{"compound": "orthorhombic ZrIr", "space_group": "Cmcm", "system": "r²SCAN geometry, a < c < b setting", "method": "PBEsol + Boltzmann transport with a constant relaxation time", "remark": "the same calculation in r2SCAN missed its lab check on Hall coefficients for a constant mean free path; a component's sign depends on the scattering that is assumed; so anisotropic that a polycrystal's value can lie far from the mean", "ordinary low-field Hall coefficient RH for B ∥ a at 295 K (negative for electrons) [×10⁻¹⁰ m³/C]": 12.3, "ordinary low-field Hall coefficient RH for B ∥ b at 295 K (negative for electrons) [×10⁻¹⁰ m³/C]": -0.710, "weak-field ordinary Hall constant at 295 K for a c-axis field (positive if hole-like) [×10⁻¹⁰ m³/C]": 2.95, "ordinary Hall effect (OHE) coefficient averaged over orientations at 295 K (weak field, negative for electrons) [×10⁻¹⁰ m³/C]": 4.86}
{"compound": "bare Cu(111)", "system": "reaction [C2F3O2]* + Hf(NMe2)4 → NMe2* + [C2F3O2]Hf(NMe2)3* (Hf(NMe2)4 = tetrakis(dimethylamido)hafnium) at a full inhibitor layer of CF3COOH (bound by CF3COOH → C2O2F3* + ½ H2; 6.1 per nm²), 1.48 nm² cell, gas at 10 Pa", "method": "transition-state theory on rev-vdW-DF2//r2SCAN+rVV10", "remark": "not checked against measurements; a lower path may exist; from a constrained structure, not a true saddle; the adsorbed precursor is ionized, so this holds only at about one per cell; with estimated vibrations", "log10[k(250 °C)/s⁻¹] for the adsorbed precursor state reacting": -42.6}
{"compound": "TiN(100) (clean surface)", "system": "inhibitor layer of butanoic acid (bound by nPrCOOH → C4H7O2* + ½ H2), supercell area of 1.78 nm²", "method": "RPBE//r2SCAN+rVV10", "remark": "r2SCAN+rVV10 missed its lab check on layers' densities and losses; its electronic state is in doubt", "reaction energy per added molecule from 0 to 0.6 per nm² [eV]": -1.38, "reaction energy per added molecule from 0.6 to 1.1 per nm² [eV]": -1.15, "reaction energy per added molecule from 1.1 to 1.7 per nm² [eV]": -1.19, "reaction energy per added molecule from 1.7 to 2.2 per nm² [eV]": -1.30, "reaction energy per added molecule from 2.2 to 3.4 per nm² [eV]": -1.12, "reaction energy per added molecule from 3.4 to 3.9 per nm² [eV]": -1.41}
{"compound": "underdense amorphous InGaZnO4 of density 5.24 g/cm³", "system": "interstitial H (charge 0; as H on metal; nearest metals Zn at 1.7 Å, Zn at 2.3 Å, Zn at 2.9 Å, Ga at 3.1 Å and In at 3.4 Å)", "method": "LAK on r2SCAN geometries", "remark": "not checked against measurements; a learned potential made the glass; this form is never the stable one in HSE06", "standard deviation of the full EPR spectrum due to In, Ga and H hyperfine splittings [mT]": 19.3, "standard deviation of the complete electron paramagnetic resonance line shape from hyperfine coupling to all indium, gallium and hydrogen nuclei but the single largest contributor [mT]": 4.9, "PR_spin (fraction of cell, ≈170 atoms)": 0.031}
{"compound": "TiO2 in its rutile form", "system": "(100) film strained 50% of the way to the lattice of SnO2, space group Pnn2, the ideal rutile cell's axes", "method": "PBEsol on r2SCAN+rVV10 geometries", "remark": "not checked against measurements", "average Born effective charge of Ti along the a axis [e]": 5.99, "average Born dynamical charge of Ti along b [e]": 6.41, "mean cc component of the Born effective charge tensor of Ti [e]": 6.73, "average Born effective charge of O along the a axis [e]": -3.00, "average Born dynamical charge of O along b [e]": -3.21, "mean cc component of the Born effective charge tensor of O [e]": -3.37}
{"compound": "β-zirconium monosilicide", "method": "TASK", "remark": "not checked against measurements", "ρλ along the a axis at constant λ [×10⁻¹⁶ Ω m²]": 26.3, "(ρ₀λ)_b, constant mean free path [×10⁻¹⁶ Ω m²]": 24.3, "ρλ along the c axis at constant λ [×10⁻¹⁶ Ω m²]": 20.9, "(ρ₀λ)_avg, average over transport directions, constant mean free path [×10⁻¹⁶ Ω m²]": 23.6}
{"compound": "RhAl", "space_group": "Pm-3m", "system": "free-standing 1.05 nm thick (110) film, 5 atomic layers, with 8 Cl atoms/nm² adsorbed in an ordered layer on the top face, 300 K, current along [001], by projection on atomic spheres", "method": "r2SCAN meta-GGA", "remark": "the adsorbed atoms are so close that they probably repel and overlap", "proportion of the total ballistic conductance G_bal in the chlorine adlayer [%]": 2.9, "fraction of the ballistic conductance carried by layer 1 from the top (Al/Rh) [%]": 21.7, "fraction of the ballistic conductance carried by layer 2 from the top (Al/Rh) [%]": 17.4, "fraction of the ballistic conductance carried by layer 3 from the top (Al/Rh) [%]": 12.7, "fraction of the ballistic conductance carried by layer 4 from the top (Al/Rh) [%]": 16.4, "fraction of the ballistic conductance carried by layer 5 from the top (Al/Rh) [%]": 28.9}
{"compound": "amorphous phase of In-Ga-Zn-O with 5:1:6 cation stoichiometry", "system": "O atom (bonded to 3 In and 1 Zn at 2.06 to 2.32 Å), quenched sample no. 4, free of defects", "method": "r2SCAN with semicore states", "remark": "such values missed their lab check; a learned potential made the glass", "¹⁷O quadrupolar coupling constant C_Q [MHz]": -3.12}
{"compound": "single chlorine atom on an unsupported h-BN monolayer missing one boron atom", "method": "HSE06-D3(BJ) on r2SCAN+rVV10 geometries", "remark": "r2SCAN+rVV10 missed the one such barrier measured; partly strain, at r2SCAN+rVV10's lattice constant", "through-sheet diffusion barrier measured from the landing position [eV]": 2.34, "ETS for permeation (relative to the free atom) [eV]": -0.17, "energy relative to ½ Cl2 (at the transition state for passing through) [eV]": 1.14, "energy relative to an adatom on the pristine sheet (at the transition state for passing through) [eV]": 0.33}
{"compound": "CHNH2 adsorbed on Mo/Si-terminated tetragonal MoSi2(110)", "method": "rev-vdW-DF2", "shortest C–Si bond length between adsorbate and surface [Å]": 1.97, "shortest N–Mo bond length between adsorbate and surface [Å]": 2.26, "length of the C–H bond in the adsorbed state [Å]": 1.11, "length of the C–N bond in the adsorbed state [Å]": 1.49, "length of the N–H bond in the adsorbed state [Å]": 1.03}
{"compound": "Si0.5Ge0.5(100)-2×1 with one H saturating the dangling bond of each dimer atom", "system": "etch step (*Si)Ge(OH)3 + H2O(g) → *SiH + Ge(OH)4(g) (H2O breaking the last Ge-Si back bond; once the site has reacted with 2 H2O), Ge site, reactant r(Ge-O) = 1.78, 1.79, 1.80 Å and r(Ge-Si) = 2.39 Å, rupture of the 2.39 Å bond, A_cell = 1.22 nm²", "method": "RPBE//r2SCAN+rVV10", "remark": "not checked against measurements; may include the relief of strain in an etched pit; one random arrangement of the alloy", "net energy change from isolated reactants to isolated products [eV]": -0.51, "ΔE_rxn from isolated reactants to adsorbed products (before desorption) [eV]": -0.20, "energy required to desorb the volatile reaction product [eV]": -0.31}
{"compound": "wz-GaN:Mg,Hf with 16.7% Mg and 16.7% Hf as percentages of all cation sites", "system": "(0001) layer biaxially strained by -2%, one Ga32Mg8Hf8N48 quasirandom cell, no configurational averaging", "method": "r2SCAN meta-GGA", "remark": "not checked against measurements", "static relative permittivity εr normal to c at constant strain": 9.85, "clamped static relative permittivity along the c axis": 11.50}